First-principles data

At the PBEsol level, Nb2AuC (R-3m) (+0.5% biaxial strain in the (10-10) plane) shows an electronic density of states near the Fermi level (within about 0.2 eV) of 0.489 states/eV per atom, an average Fermi velocity of 4.863 10⁵ m/s, an E_strain of 0.798 meV atom⁻¹ and an average in-plane normal stress (+ tensile, − compressive) of 1.795 GPa.
According to PET-OMAD-S+D3(BJ) (machine-learned potential), Zn5Se4Te (I-4m2) (+2% biaxial strain in the (100) plane, other dimensions held) (remark: without LO-TO splitting) has a top zone-centre optical mode of 230 cm^-1.
According to HSE06, Nb2O5 (C2/m) has a theoretical bandgap energy of 4.00 eV. In experiments on Nb2O5 (U3O8 type), the band gap is 3.3 eV.
At the rVV10 level, VSnSSe3 (Cm) (keeping the ZrSnSSe3 lattice) (remark: doubtful: the cells may differ in a second way, such as a distortion that only some of them made, so their differences needn't come from the stated change; without LO-TO splitting) shows a top zone-centre optical mode of 306 cm^-1.
At the LDA level, Sc2MnIr2Sn (P-3m1) shows an electronic density of states near the Fermi level (within about 0.2 eV) of 0.886 states/eV per atom, a spin polarization near the Fermi level of -31.85 % and a maximum site-projected spin moment of 3.269 μB.
At the r2SCAN level, TaRuIrAl (Pmmm) (keeping the TaRuIrCo lattice) shows an electronic density of states near the Fermi level (within about 0.2 eV) of 0.685 states/eV per atom and an average Fermi velocity of 4.427 10⁵ m/s.
At the AM05 level, Sc6O (P-31m) shows a theoretical bandgap energy of 0.00 eV.
At the MACE-MPA-0 (machine-learned potential) level, RbYSnBr6 (P312) shows an atomic volume of 43.2 Å³/atom.